Within r²SCAN, LaCo5Zn7 (space group Imm2) is found to have a plasma energy of 3.40 eV, a √⟨v_F²⟩ of 3.60 ×10⁵ m/s, a ρλ of 17.4 ×10⁻¹⁶ Ω m², a lowest plasma frequency ωp of 2.88 eV, a maximum plasma energy ħω_p of 3.78 eV and a ρλ product along the best axis of 15.2 ×10⁻¹⁶ Ω m². BaAg2GaTe4 (space group I-42m) was studied in r2SCAN+rVV10, where its principal EFG component Vzz at the Ga site equals 1.36 ×10²¹ V/m², its Ga quadrupolar asymmetry parameter ηQ equals 0.00, its absolute value of the nuclear quadrupole coupling constant of gallium equals 5.64 MHz, its highest Ga NQR frequency equals 2.82 MHz, its principal EFG component Vzz at the Te site equals -38.0 ×10²¹ V/m² and its Te quadrupolar asymmetry parameter ηQ equals 0.03.